{"compound": "Si", "system": "antimony–tellurium complex (Sb_Si–Te_Si), net spin moment: 0 μB for charge +3, 1 μB for charge +2", "method": "hybrid DFT (HSE06)", "remark": "the pair isn't bound at some charges; such barriers missed their lab check, and real ones can be far lower", "Marcus barrier for electron capture in charge state +3 [eV]": 0.92, "hole capture barrier Eb (classical, CCD, initial charge state q = +2) [eV]": 0.02, "Eb (Marcus), hole capture, q = +2 [eV]": 0.02}
{"compound": "4H-SiC", "space_group": "P63mc", "system": "Mg on Si's site next to Ti on Si's site, on the quasi-cubic site of Si and the quasi-cubic site of Si, net spin 2 μB at charge 0 and 1 μB at charge -1", "method": "DFT (r2SCAN)", "remark": "the spin is unsure; such barriers missed their lab check, and real ones can be far lower", "Eb (Marcus), hole capture, q = -1 [eV]": 0.02}
{"compound": "wurtzite GaN", "space_group": "P63mc", "system": "Fe on Ga's site next to a vacancy of N, net spin 5 μB at charge +1 and 4 μB at charge 0", "method": "HISS", "remark": "such barriers missed their lab check, and real ones can be far lower", "Marcus barrier for electron capture in charge state +1 [eV]": 1.54, "hole capture barrier Eb (classical, CCD, initial charge state q = 0) [eV]": 0.55, "Eb (Marcus), hole capture, q = 0 [eV]": 0.52}
{"compound": "HfZrO4", "space_group": "Pc", "system": "Mg on Hf's site next to a vacancy of O, on the O site with 2 Hf + 1 Zr neighbours at a mean 2.11 Å, net spin 0 μB at charge 0 and 1 μB at charge -1", "method": "HISS", "remark": "such barriers missed their lab check, and real ones can be far lower", "Marcus barrier for electron capture in charge state 0 [eV]": 0.01}
{"compound": "tetragonal SrTiO3", "space_group": "I4/mcm", "system": "Tc on Ti's site, net spin 1 μB at charge +2 and 2 μB at charge +1", "method": "HISS", "remark": "depends on the cell's size; may include a distortion of the host itself; such barriers missed their lab check, and real ones can be far lower", "Marcus barrier for electron capture in charge state +2 [eV]": 0.53, "Eb (Marcus), hole capture, q = +1 [eV]": 0.07}
{"compound": "bixbyite In2O3", "system": "tin–vacancy complex (Sn_In–V_In), at In sites with 6 O neighbors (average 2.18 Å) and 6 O neighbors (average 2.19 Å), spin moment 2 μB in the +2 charge state and 1 μB in the +1 charge state", "method": "DFT (r2SCAN)", "remark": "one charge would lose its carrier to a band; the host also self-traps holes; from an extrapolated curve; such barriers missed their lab check, and real ones can be far lower", "Eb (Marcus), hole capture, q = +1 [eV]": 0.16}
{"compound": "monoclinic Ga2O3", "system": "calcium–hydrogen complex (Ca_Ga–H_i), Ga site in a shell of 6 O, mean radius 2.00 Å, charge states +1 and 0 with net moments of 1 μB and 0 μB respectively", "method": "DD-r2SCAN", "remark": "the carrier changes its orbital on the way; the host also self-traps holes; such barriers missed their lab check, and real ones can be far lower", "Eb (Marcus), hole capture, q = 0 [eV]": 0.00}
{"compound": "sinoite (Si2N2O)", "system": "bismuth at the silicon position (Bi_Si), net spin moment: 1 μB for charge 0, 0 μB for charge -1", "method": "hybrid DFT (HSE06)", "remark": "other motions may carry the capture; such barriers missed their lab check, and real ones can be far lower", "Marcus barrier for electron capture in charge state 0 [eV]": 2.07}